Computed values

crystal & space group & functional & result \\
\hline
LaYScAlO6 & P42 & DD-r²SCANH with spin-orbit coupling & excess of the least direct gap over the band gap by DD-r2SCANH 0.00 eV \\
P-3m1 HfTe2(0001) on P-3m1 ZrTe2(0001) & - & r²SCAN+rVV10 & work of separation 0.342 J/m²; shortest distance across 3.98 Å; contact potential -0.135 eV \\